Calculated properties

Compound & Symmetry & System & Theory & Remark & Workfunction [eV] & experimental value \\
\hline
FeNi(110) surface & No. 123 & 5.1 Å thick & GGA-PBEsol & - & 4.71 & - \\
PtSi$_{4}$(101) surface & No. 125 & 5.4 Å thick & GGA-PBE & - & 4.81 & - \\
MgPb & C2/m & (001) surface, 21.4 Å film & RPBE & - & 3.78 & - \\
HfN(10$\bar{1}$0) surface & No. 194 & 5.4 Å thick & GGA-PBEsol & - & 3.85 & HfN (Fm-3m): work function = 3.7 eV \\
TaPbPCl & P3m1 & sheet, 3 layers & PBE+D3(BJ) & doubtful & 3.78 & - \\
L12 Sn$_{3}$La(111) surface & - & 5.5 Å thick & GGA-PBEsol & - & 3.64 & - \\
Cu$_{2}$Au(11$\bar{2}$0) surface & No. 164 & 6.8 Å thick & DFT-LDA & - & 5.04 & - \\
MoAsBr & R3m & sheet, 2 layers & r2SCAN+rVV10 & doubtful & 6.10 & - \\
Ni$_{2}$KSe$_{2}$(100) surface & No. 139 & 3.9 Å thick & GGA-PBEsol & - & 4.42 & - \\
SnCa(010) surface & No. 63 & 11.3 Å thick & GGA-PBEsol & - & 2.54 & - \\
Bi2Te3-type In$_{2}$Te$_{3}$ & - & sheet, N = 3 layers & GGA-PBE & - & 5.15 & - \\
Ni$_{2}$PtFe(110) surface & No. 47 & 4.2 Å thick & DFT-LDA & - & 5.39 & - \\
Ge3SSeTe & P3m1 & sheet, 1 layer & DFT-LDA & doubtful & 5.68 & - \\
AlAg(10$\bar{1}$0) surface & No. 166 & 6.7 Å thick & GGA-PBEsol & - & 4.34 & - \\
Ta3GeSi5 & C2 & (001) surface, 13.3 Å film & GGA-PBE & - & 4.25 & - \\
Ta2S5 & Pmmn & (010) surface, 7.5 Å film & WC & - & 5.20 & - \\
Cu3Au-type PtCu$_{3}$(111) surface & - & 4.3 Å thick & RPBE & - & 4.87 & - \\
TiAl2 & Cmmm & (010) surface, 12.1 Å film & GGA-PBE & - & 4.25 & - \\
TlMo$_{3}$Se$_{3}$(0001) surface & No. 176 & 11.2 Å thick & GGA-PBEsol & - & 4.56 & - \\
NbWTe4 & - & sheet, under +3% of biaxial strain in its plane & DFT-LDA & - & 5.26 & - \\
B2 AlSc(110) surface & - & 7.1 Å thick & GGA-PBEsol & - & 4.00 & - \\
NiCuTe$_{2}$ & - & (10-10) film, approximately 7 Å thick & GGA-PBEsol & - & 4.69 & - \\
Ga$_{3}$SbS$_{4}$(100) surface & No. 139 & 10.8 Å thick & GGA-PBEsol & - & 4.08 & - \\
B20 RuSi(001) surface & - & 11.7 Å thick & r2SCAN0 & - & 4.77 & - \\
PdTe2 & P-3m1 & (10-10) surface, 14.2 Å film & RPBE & - & 4.69 & - \\
Nb$_{2}$SC MAX phase(11$\bar{2}$0) surface & No. 194 & 4.9 Å thick & GGA-PBEsol & - & 3.96 & - \\
Fe4Ni & Fmmm & (010) surface, 7.8 Å film & GGA-PBEsol & - & 4.93 & - \\
PtSnS$_{2}$Te$_{2}$ & - & sheet & GGA-PBEsol & - & 4.53 & - \\
Al$_{7}$Cu(110) surface & No. 47 & 6.8 Å thick & GGA-PBEsol & - & 3.99 & - \\
Ag3Zn & Pm-3m & (111) surface, 4.6 Å film & vdW-DF & - & 4.34 & - \\
Ru$_{2}$GeSi & - & (100) film, approximately 10 Å thick & r2SCAN meta-GGA & - & 4.62 & - \\
SnNbS$_{3}$Se & No. 8 & sheet, N = 2 layers & DFT-LDA & - & 5.68 & - \\